Calculations on MgSb6 (C2/m, No. 12) with r²SCAN+rVV10 yield a mass per unit volume of 4.94 g/cm³, a formation energy ΔEcp relative to the most competing phases of 171 meV per atom and a cohesive energy (E_coh) of 2.60 eV per atom. Calculations on YSiO3F (P-62c, No. 190) with r2SCAN meta-GGA yield a mass per unit volume of 4.42 g/cm³, a formation energy ΔEcp relative to the most competing phases of 68 meV per atom and a cohesive energy (E_coh) of 6.61 eV per atom. Calculations on rock-salt ScN (Fm-3m) with DFT (PBEsol) yield a mass per unit volume of 4.40 g/cm³, a formation energy ΔEcp relative to the most competing phases of -256 meV per atom and a Fermi-level density of states of 0.03 per eV per atom. Experimentally, it has a density of 4.21 g/cm³ (B1). Calculations on Cs2GeCl4 (P21212) with r²SCAN+rVV10 yield a mass per unit volume of 3.15 g/cm³, a formation energy ΔEcp relative to the most competing phases of 60 meV per atom and a cohesive energy (E_coh) of 3.30 eV per atom. With r2SCAN meta-GGA, we obtain for SnPtNd (P-62m, No. 189) a mass per unit volume of 11.03 g/cm³, a formation energy ΔEcp relative to the most competing phases of -119 meV per atom and a Fermi-level density of states of 0.29 per eV per atom. With r²SCAN+rVV10, we obtain for GaBeCuSeS2 (Cc, No. 9) a mass per unit volume of 4.41 g/cm³, a formation energy ΔEcp relative to the most competing phases of 58 meV per atom and a cohesive energy (E_coh) of 4.09 eV per atom. With r²SCAN+rVV10, we obtain for BaTaN2 (P4/nmm) a mass per unit volume of 8.49 g/cm³, a formation energy ΔEcp relative to the most competing phases of 146 meV per atom, a cohesive energy (E_coh) of 6.28 eV per atom and a Fermi-level density of states of 0.55 per eV per atom. Calculations on Sc3S4 (R-3m, No. 166) with r²SCAN+rVV10 yield a mass per unit volume of 3.08 g/cm³, a cohesive energy (E_coh) of 5.69 eV per atom and a Fermi-level density of states of 0.265 per eV per atom. With r²SCAN+rVV10, we obtain for NaSb2F9 (P3c1, No. 158) a mass per unit volume of 3.89 g/cm³, a formation energy ΔEcp relative to the most competing phases of 39 meV per atom and a cohesive energy (E_coh) of 3.86 eV per atom. Calculations on Ti2SiB2 (P63/mmc, No. 194) with r2SCAN meta-GGA yield a mass per unit volume of 4.28 g/cm³, a cohesive energy (E_coh) of 6.18 eV per atom and a Fermi-level density of states of 0.231 per eV per atom. Calculations on GaMgS2Cl (P-3m1, No. 164) (treated as non-magnetic) with r²SCAN+rVV10 yield a mass per unit volume of 3.05 g/cm³ and a cohesive energy (E_coh) of 3.88 eV per atom. With r²SCAN+rVV10, we obtain for La2HfTe4Se (Pnma) a mass per unit volume of 7.40 g/cm³, a formation energy ΔEcp relative to the most competing phases of 14 meV per atom and a cohesive energy (E_coh) of 5.12 eV per atom. With r²SCANh, we obtain for Al8In8PdCu16S31 (P1, No. 1) a mass per unit volume of 4.28 g/cm³. Calculations on Sr3Ag2S4 (P63mc) with r²SCAN+rVV10 yield a mass per unit volume of 4.59 g/cm³, a formation energy ΔEcp relative to the most competing phases of 26 meV per atom and a cohesive energy (E_coh) of 4.38 eV per atom. With r2SCAN meta-GGA, we obtain for HfZrO4 (Cmmm) a mass per unit volume of 7.26 g/cm³, a formation energy ΔEcp relative to the most competing phases of 52 meV per atom and a cohesive energy (E_coh) of 7.62 eV per atom. With r2SCAN meta-GGA, we obtain for Mg4BeGa6Al4Te20 (C2) a mass per unit volume of 4.73 g/cm³, a formation energy ΔEcp relative to the most competing phases of 6 meV per atom and a cohesive energy (E_coh) of 3.10 eV per atom. With r²SCAN+rVV10, we obtain for ZrTmKSe4 (P21/c, No. 14) a mass per unit volume of 5.54 g/cm³ and a formation energy ΔEcp relative to the most competing phases of 11 meV per atom. Calculations on CrAlO3 (R32, No. 155) with r2SCAN meta-GGA yield a mass per unit volume of 4.65 g/cm³, a formation energy ΔEcp relative to the most competing phases of 23 meV per atom and a cohesive energy (E_coh) of 5.97 eV per atom. Calculations on LiTe (Pmmn, No. 59) with r²SCAN+D4 yield a mass per unit volume of 4.27 g/cm³ and a Fermi-level density of states of 0.567 per eV per atom. Calculations on GaCo3Mn2 (P-3m1, No. 164) with r2SCAN meta-GGA yield a mass per unit volume of 8.37 g/cm³, a formation energy ΔEcp relative to the most competing phases of 25 meV per atom, a cohesive energy (E_coh) of 4.10 eV per atom and a Fermi-level density of states of 0.38 per eV per atom. With r2SCAN meta-GGA, we obtain for Zr2MgN3 (Pnma, No. 62) a mass per unit volume of 5.95 g/cm³, a formation energy ΔEcp relative to the most competing phases of 5 meV per atom, a cohesive energy (E_coh) of 6.32 eV per atom and a Fermi-level density of states of 0.16 per eV per atom. Calculations on orthorhombic Ca2Si with r2SCAN meta-GGA yield a mass per unit volume of 2.18 g/cm³, a formation energy ΔEcp relative to the most competing phases of -43 meV per atom and a cohesive energy (E_coh) of 3.49 eV per atom. Experimentally, it has a density of 2.17 g/cm³ (PbCl2 type). Calculations on TiBe5N4 (Pnnm, No. 58) with r2SCAN meta-GGA yield a mass per unit volume of 3.45 g/cm³, a formation energy ΔEcp relative to the most competing phases of 86 meV per atom and a cohesive energy (E_coh) of 5.51 eV per atom. Calculations on Hf4Ge2Si4SbTe (Amm2) with DFT (PBEsol) yield a mass per unit volume of 9.33 g/cm³, a formation energy ΔEcp relative to the most competing phases of 18 meV per atom and a Fermi-level density of states of 0.26 per eV per atom. Calculations on Hg3Os4Zr3Hf3H (Imm2, No. 44) (treated as non-magnetic) with r2SCAN meta-GGA yield a mass per unit volume of 14.27 g/cm³, a cohesive energy (E_coh) of 5.60 eV per atom and a Fermi-level density of states of 0.386 per eV per atom. Calculations on Hg3Mg3Li2SiS9 (Cm, No. 8) with r²SCAN+rVV10 yield a mass per unit volume of 4.15 g/cm³ and a cohesive energy (E_coh) of 3.41 eV per atom. With r2SCAN meta-GGA, we obtain for PtNi2Si6 (Immm, No. 71) a mass per unit volume of 6.32 g/cm³, a cohesive energy (E_coh) of 5.14 eV per atom and a Fermi-level density of states of 0.273 per eV per atom. Calculations on Li3CuF6 (Ia-3) with r²SCAN+U yield a mass per unit volume of 3.33 g/cm³ and a formation energy ΔEcp relative to the most competing phases of 13 meV per atom. With r²SCAN+rVV10, we obtain for W3SbSe5 (Cm) a mass per unit volume of 9.40 g/cm³ and a cohesive energy (E_coh) of 4.99 eV per atom. Calculations on La3GeTe2 (Fddd, No. 70) with r²SCAN+D4 yield a mass per unit volume of 6.23 g/cm³, a formation energy ΔEcp relative to the most competing phases of -21 meV per atom and a Fermi-level density of states of 0.37 per eV per atom. Calculations on Ta3Ir4Al2Sb3 (P-42m) with r²SCAN+rVV10 yield a mass per unit volume of 12.52 g/cm³, a formation energy ΔEcp relative to the most competing phases of 58 meV per atom and a cohesive energy (E_coh) of 6.54 eV per atom. With r2SCAN meta-GGA, we obtain for Al4Cu3SbSe6 (R3, No. 146) a mass per unit volume of 4.69 g/cm³, a formation energy ΔEcp relative to the most competing phases of 43 meV per atom and a cohesive energy (E_coh) of 3.80 eV per atom.